First-principles data

Calculations on Ti2ZnGa (P4/mmm) with rSCAN yield an E_f of -0.40 eV/atom.
With r²SCAN, we obtain for PtAu2AgIn2 (R3m) an E_f of -0.14 eV/atom.
With HSE06, we obtain for Sc4FeZn3 (P4/mmm) an E_f of -0.22 eV/atom.
Calculations on Sr3RuO6 (R-3) with PBEsol yield an E_f of -2.21 eV/atom.
Calculations on Na2LaInSe4 (P2/m) with WC (remark: doubtful: it includes the strain energy of another functional's geometry) yield an E_f of -1.28 eV/atom.
Calculations on WPd7 (Fm-3m) with PET-OMat-S (machine-learned potential) yield an E_f of -0.02 eV/atom.
With HSE06, we obtain for ZnSiO3 (R3c) an E_f of -2.18 eV/atom. Experimentally, ZnSiO3 (phase not stated) has a formation enthalpy of -1263 kJ/mol (298 K).
Calculations on anatase-type tin dioxide with TM yield an E_f of -1.76 eV/atom. Experiment gives SnO2 (rutile, P42/mnm) a formation enthalpy of -138.8 kcal/mol.
Calculations on HgZnSn2Sb4 (Ama2) with GAM (remark: doubtful: it includes the strain energy of another functional's geometry) yield an E_f of 0.09 eV/atom.
Calculations on Al5PBi2Sb2 (I-4m2) with HSE06 (remark: doubtful: it includes the strain energy of another functional's geometry) yield an E_f of -0.22 eV/atom.
With SOGGA, we obtain for HfCuIr2Co2Al2 (P-4m2) (remark: doubtful: it includes the strain energy of another functional's geometry) an E_f of -0.54 eV/atom.
Calculations on Y4SiGeTe2 (Cmmm) with SCAN (remark: doubtful: it includes the strain energy of another functional's geometry) yield an E_f of -1.21 eV/atom.
With rVV10, we obtain for Pd2Ni2SnGe (C2/m) (remark: doubtful: it includes the strain energy of another functional's geometry) an E_f of -0.27 eV/atom.
Calculations on W2Ir4CuNi (P4/nmm) with r²SCAN yield an E_f of -0.22 eV/atom.
Calculations on Fe2PtAl3 (P4/mmm) with r²SCAN yield an E_f of -0.47 eV/atom.
Calculations on TaRh2 (Immm) with r²SCAN yield an E_f of -0.45 eV/atom.